clean W(110) surface, reaction C4H11OSi* → CH3* + C3H8OSi* at a full inhibitor layer of methoxytrimethylsilane (bound by SiMe3(OMe) → SiC4H11O* + ½ H2; 2.7 per nm²), slab cell with a surface area of 1.48 nm² | RPBE//r2SCAN+rVV10 (remark: r2SCAN+rVV10 missed its lab check on layers' densities and losses; other bonds change too; some of the layer's molecules broke further as it was packed; the products may lie far above their lowest places) | reaction energy (to the adsorbed products) -1.00 eV
amorphous Al2O3 surface bearing 7.2 OH groups per nm², reaction O-[C6H12BO2]* + MoO2Cl2 → O-MoO2Cl* + [C6H12BO2]Cl at a full inhibitor layer of pinacolborane (bound by HBpin + H* → BC6H12O2* + H2; 2.7 per nm²), slab cell with a surface area of 1.11 nm² | ωB97M-V//r2SCAN+rVV10 (remark: not checked against measurements; one patch of a glass that a learned potential made; the slab has a lower form) | reaction energy (from the separated reactants to the adsorbed products) -0.11 eV | reaction energy (from the separated reactants to the separated products) 0.65 eV
amorphous Si2N2O surface model with NH2, OH and NH groups at respective areal densities of 1.7, 3.4 and 3.4 nm⁻², reaction O-H* + Hf(OtBu)4 → O-Hf(OtBu)3* + tBuOH (Hf(OtBu)4 = tetrakis(tert-butoxo)hafnium), slab cell with a surface area of 1.18 nm² | optB88-vdW//r2SCAN+rVV10 (remark: not checked against measurements; its edge-sharing tetrahedra may be unusually reactive; one patch of a glass that a learned potential made; the slab has a lower form) | reaction energy (from the separated reactants to the adsorbed products) -1.54 eV | reaction energy (from the separated reactants to the separated products) -1.19 eV | reaction energy (from the separated reactants to the separated products, with the surface annealed) -1.27 eV | desorption energy of the gaseous product 0.35 eV
Si0.5Ge0.5(100)-2×1 surface with one hydrogen atom bonded to each end of every dimer, reaction Ge-H* + RuO4 → Ge-(RuO4·H)*, slab cell with a surface area of 1.22 nm² | optB88-vdW//r2SCAN+rVV10 (remark: not checked against measurements; one random arrangement of the alloy) | reaction energy (from the separated reactants to the adsorbed products, with the surface annealed) -2.28 eV
amorphous HfO2 surface bearing 6.7 OH groups per nm², reaction O-H* + Mo(NMe2)4 → O-Mo(NMe2)3* + HNMe2 (Mo(NMe2)4 = tetrakis(dimethylamido)molybdenum), slab cell with a surface area of 1.19 nm² | optB88-vdW//r2SCAN+rVV10 (remark: not checked against measurements; one patch of a glass that a learned potential made) | reaction energy (from the separated reactants to the separated products) -1.08 eV
clean Cu(111) surface, reaction [C6H6N]* + Ru(dmpd)2 → dmpd* + [C6H6N]Ru(dmpd) (Ru(dmpd)2 = bis(2,4-dimethylpentadienyl)ruthenium) at a full inhibitor layer of aniline (bound by aniline → C6H6N* + ½ H2; 5.4 per nm²), less one molecule per cell,, slab cell with a surface area of 1.48 nm² | optB88-vdW//r2SCAN+rVV10 (remark: not checked against measurements; a surface atom is drawn up, over an unknown barrier) | reaction energy (from the separated reactants to the separated products) 3.15 eV
Ge(100)-(2×1), with one H on each dimer atom, reaction Ge-H* + MoOCl4 → Ge-(MoOCl4·H)*, 1.28 nm² cell | rev-vdW-DF2//r2SCAN+rVV10 (remark: not checked against measurements) | reaction energy (from the separated reactants to the adsorbed products) -0.12 eV
methylated amorphous SiO2 (a model of SiOCH), with 2.8 Si-CH3 and 1.4 OH per nm², carrying the product of O-H* + Mo(PhEt)2 → O-Mo(PhEt)(PhEt·H)*, reaction Mo(PhEt)(PhEt·H)* + H2 → MoH(PhEt)* + PhEt·H2, 1.45 nm² cell | HSE06-D3(BJ)//r2SCAN+rVV10 (remark: not checked against measurements; one patch of a glass that a learned potential made; the precursor's own reaction is doubtful; the slab may have a lower form) | reaction energy (from the separated reactants to the adsorbed products) 0.53 eV | reaction energy (from the separated reactants to the separated products) 0.99 eV | desorption energy of the gaseous product 0.46 eV
a-Si3N4 with 4.3 NH2/nm² and 4.3 NH/nm², reaction N-H* + Rh(acac)3 → N-Rh(acac)2* + Hacac (Rh(acac)3 = tris(acetylacetonato)rhodium), slab cell with a surface area of 2.33 nm² | rev-vdW-DF2//r2SCAN+rVV10 (remark: not checked against measurements; its edge-sharing tetrahedra may be unusually reactive; one patch of a glass that a learned potential made; the slab has a lower form) | reaction energy (from the separated reactants to the adsorbed products) -0.03 eV | reaction energy (from the separated reactants to the separated products) 1.09 eV | desorption energy of the gaseous product 1.12 eV
clean Pt(111) surface, reaction C6H15O3Si* + H2 → Si(nPr)(OMe)3 + H* at a full inhibitor layer of trimethoxy(propyl)silane (bound by Si(nPr)(OMe)3 → SiC6H15O3* + ½ H2; 1.8 per nm²), slab cell with a surface area of 1.67 nm² | rev-vdW-DF2//r2SCAN+rVV10 (remark: r2SCAN+rVV10 missed its lab check on layers' densities and losses) | reaction energy (from the separated reactants to the adsorbed products) -0.76 eV | reaction energy (from the separated reactants to the separated products) 0.29 eV | desorption energy of the gaseous product 1.05 eV
clean Mo(110) surface, reaction C3H10NSi* → CH3* + C2H7NSi* at a full inhibitor layer of hexamethyldisilazane (bound by SiMe3(NHSiMe3) → SiC3H10N* + SiC3H9*; 1.3 per nm²), slab cell with a surface area of 1.54 nm² | optB88-vdW//r2SCAN+rVV10 (remark: r2SCAN+rVV10 missed its lab check on layers' densities and losses; the products may lie far above their lowest places) | reaction energy (to the adsorbed products) -0.27 eV
TiN(111), with a full layer of F in the places of the next N, reaction MoOCl4 → MoCl4* + O* (in which further bonds part too), 0.93 nm² cell | r2SCAN+rVV10 (remark: not checked against measurements; other bonds change too; the path was followed in a higher electronic state) | reaction energy (from the separated reactants to the adsorbed products, with the surface annealed) -2.76 eV